According to GGA-PBEsol, the band of the bend of OH bonded to Hf and In (one mode per cell) at the reacting site after the step Hf-O-H* + InMe3 → Hf-O-InMe2* + CH4 (earlier: HfCl4 binds at O-H and loses Cl as HCl, then H2O replaces the grafted group's Cl with OH, releasing HCl (three times)) on (101)-oriented alpha-cristobalite SiO₂ with 4.9 Q3 Si-OH surface sites per nm² (cell area 1.6 nm²) (remark: not checked against measurements; noisy force constants; the product may have lower forms; rough, from few k-points) has an infrared band strength per cell, summed over the two in-plane axes of 26 km/mol.
At the GGA-PBEsol level, the band of the symmetric Mo-O stretch of O bonded to Mo (one mode per cell) at the reacting site after the step O-H* + MoO2Cl2 → O-MoO2Cl* + HCl on OH/H-terminated GaAs(110) (one OH on each surface Ga, one H on each surface As) (cell area 1.4 nm²) (remark: not checked against measurements; the product may have lower forms; rough, from few k-points) shows an infrared band strength per cell, summed over the two in-plane axes of 110 km/mol.
At the rev-vdW-DF2 level, the band of the Mo-F stretch of F bonded to Mo (mixed with the Al-O stretch of OH bonded to two Al; the lower in wavenumber of 2 such; one mode per cell) at the reacting site before the step O-H* + O-MoF5* → (O)2MoF4* + HF (earlier: MoF6 binds at O-H and loses F as HF) on hydroxylated α-Al₂O₃(0001) surface with 15.3 bridging OH groups per nm² (cell area 1.4 nm²) (remark: not checked against measurements; less sure, as it couples to atoms that were held) shows an absolute IR intensity A per cell (E-field perpendicular to the surface) of 15 km/mol.
At the r²SCAN+rVV10 level, the band of the symmetric Cu-Cl stretch of Cl bonded to two Cu (one mode per cell) at the reacting site after the step MoO2Cl2 → MoO2Cl* + Cl* on uncovered (110) face of copper (cell area 1.1 nm²) (remark: not checked against measurements; the product may have lower forms) shows an absolute IR intensity A per cell (E-field perpendicular to the surface) of 1.9 km/mol.
At the GGA-PBEsol level, the band of the Hf-N stretch of NH bonded to Hf and N (mixed with the rock of NH2 bonded to Hf and Si; one mode per cell) at the reacting site after the step N-HfCl3* + N2H4 → N-HfCl2(NHNH2)* + HCl (earlier: HfCl4 binds at N-H and loses Cl as HCl) on (0001)-oriented β-Si₃N₄ with 6.0 NH₂ and 6.0 NH surface species per nm² (cell area 1.5 nm²) (remark: not checked against measurements; the product may have lower forms; less sure, as it couples to atoms that were held) shows an absolute IR intensity A per cell (E-field perpendicular to the surface) of 13 km/mol.
According to GGA-PBEsol, the band of the antisymmetric C-H stretch of CH3 bonded to Si (6 modes per cell) at the reacting site after the step O-H* + SiMe3(NMe2) → O-SiMe3* + HNMe2 on TiN(111) with a full next-N-site layer of O, one in three of them bearing H (cell area 0.9 nm²) (remark: not checked against measurements; an idealized termination; the product may have lower forms) has an absolute IR intensity A per cell (E-field perpendicular to the surface) of 2.4 km/mol.
According to r²SCAN+rVV10, the band of the symmetric Si-H stretch of SiH2 bonded to Cl and Si (one mode per cell) at the reacting site after the step SiH2Cl2(g) → SiH2Cl* + Cl* (at the two atoms of one dimer (bare Si and bare Si)) on otherwise H-covered Si(001)-2×1 (2.4 nm² cell) (remark: not checked against measurements; the product may have lower forms) has an absolute IR intensity A per cell (E-field perpendicular to the surface) of 4.5 km/mol.
According to GGA-PBEsol, the band of the antisymmetric C-H stretch of CH3 bonded to Al (4 modes per cell) at the reacting site before the step O-H* + O-AlMe2* → (O)2AlMe* + CH4 (earlier: AlMe3 monomer binds at O-H and loses Me as CH4) on amorphous InGaZnO₄ with a surface OH density of 6.9 nm⁻² (cell area 1.2 nm²) (remark: not checked against measurements; one small patch, and a learned potential made the glass; rough, from few k-points) has an infrared band strength per cell, summed over the two in-plane axes of 73 km/mol.